Mo5V3 (space group Im-3m, No. 229), neutral point defect v_Mo (next to 8 Mo), 32-atom cell, Mo-rich by PET-OMAD-S (machine-learned potential) (remark: doubtful: the cell, or its vacuum, may be too small for this result) → defect formation energy 3.63 eV
Na2LiRhCl6 (space group R3), neutral Rh-on-Na antisite (site 2 of 2), 30-atom cell, from the pure elements by HSE06 (remark: doubtful: it includes the strain energy of another functional's geometry) → defect formation energy 3.37 eV
Bi3Pd12Zr (space group P4/mmm, No. 123), neutral point defect V_Bi (site 2 of 2), 32-atom cell, from the pure elements by HSE06 (remark: doubtful: it includes the strain energy of another functional's geometry) → defect formation energy 1.83 eV
GaHf2N (space group R3m, No. 160), neutral point defect V_Ga, 28-atom cell, from the pure elements by vdW-DF3-opt2 (remark: doubtful: it includes the strain energy of another functional's geometry) → defect formation energy 3.13 eV
CrTe2I (space group C2/m, No. 12), neutral point defect I_Te (next to 1 Cr and 2 Te), 24-atom cell, from the pure elements by r²SCAN+D3(BJ) → defect formation energy 0.35 eV
ZnPdNbTi (space group P4mm, No. 99), neutral point defect Ti_Pd, 32-atom cell, from the pure elements by r2SCAN → defect formation energy 1.53 eV
Sn5Cu4Au2Pd (space group P3m1, No. 156), neutral point defect Pd_Sn (site 5 of 5), 36-atom cell, from the pure elements by LDA (remark: doubtful: it includes the strain energy of another functional's geometry) → defect formation energy 0.64 eV
Sn2TaS4Se2 (space group C2/m, No. 12), neutral point defect Ta_Sn, 27-atom cell, from the pure elements by r²SCAN+D3(BJ) → defect formation energy -1.57 eV
Co7Ti4Ge6 (space group Im-3m, No. 229), neutral point defect Ti_Co (4-fold site), 34-atom cell, from the pure elements by PBEsol → defect formation energy 1.41 eV
CuHf6As2 (space group P31m, No. 157), neutral point defect V_Hf (11-fold site), 27-atom cell, from the pure elements by HSE06 (remark: doubtful: it includes the strain energy of another functional's geometry) → defect formation energy 3.14 eV
Y4O (space group Pm-3m), neutral O vacancy, 35-atom cell, Y-rich by TM (remark: doubtful: it includes the strain energy of another functional's geometry) → defect formation energy -0.10 eV
ZnY6Te2 (space group P-62m, No. 189), neutral point defect V_Y (11-fold site), 27-atom cell, from the pure elements by HSE06 (remark: doubtful: it includes the strain energy of another functional's geometry) → defect formation energy 1.49 eV
GaIn5P4Sb2 (space group P3m1, No. 156), neutral point defect Sb_In (site 3 of 5), 36-atom cell, from the pure elements by r2SCAN → defect formation energy 1.75 eV
ZnTi3O (space group Cmcm, No. 63), neutral point defect V_Ti (site 1 of 2), 30-atom cell, from the pure elements by HSE06 (remark: doubtful: it includes the strain energy of another functional's geometry) → defect formation energy 2.35 eV
WNbS3Se (space group Pm, No. 6), neutral point defect V_W, 36-atom cell, from the pure elements by PET-OMAD-S (machine-learned potential) (remark: doubtful: it includes the strain energy of another functional's geometry) → defect formation energy 5.88 eV
ordered Cs0.5K0.5NaTe (space group P4mm, No. 99), neutral point defect K_i, 24-atom cell, from the pure elements by HSE06 (remark: doubtful: it includes the strain energy of another functional's geometry) → defect formation energy 1.79 eV
RaB2PbO6 (space group R-3, No. 148), neutral point defect F_i, 30-atom cell, from the pure elements by HSE06 (remark: doubtful: it includes the strain energy of another functional's geometry) → defect formation energy 0.11 eV
Sn3Ge3Se5Te (space group P1, No. 1), neutral point defect Te_Sn (next to 5 Se and 1 Te), 36-atom cell, from the pure elements by PBEsol (remark: doubtful) → defect formation energy 1.41 eV
ZnHg3Cd2S6 (space group P3m1, No. 156), neutral point defect V_Hg (site 2 of 3), 48-atom cell, from the pure elements by PBEsol (remark: doubtful) → defect formation energy 2.37 eV
Lu2CaO4 (space group Fd-3m, No. 227), neutral point defect Ca_Lu, 28-atom cell, from the pure elements by MACE-MPA-0 (machine-learned potential) → defect formation energy 2.94 eV
Pt3IrCa2Si4 (space group P-4m2, No. 115), neutral point defect V_Ca, 30-atom cell, from the pure elements by PBEsol → defect formation energy 3.54 eV
Be4RbAs3 (space group P4/mmm, No. 123), neutral point defect V_As (8-fold site), 64-atom cell, from the pure elements by r2SCAN (remark: doubtful) → defect formation energy 3.18 eV
CuRh4Sc3 (space group R-3m, No. 166), neutral point defect Rh_Sc (8-fold site), 32-atom cell, from the pure elements by PBEsol → defect formation energy 3.17 eV
BiSn2In9 (space group P4/mmm, No. 123), neutral point defect V_In (site 4 of 4), 24-atom cell, from the pure elements by HSE06 (remark: doubtful: it includes the strain energy of another functional's geometry) → defect formation energy 0.21 eV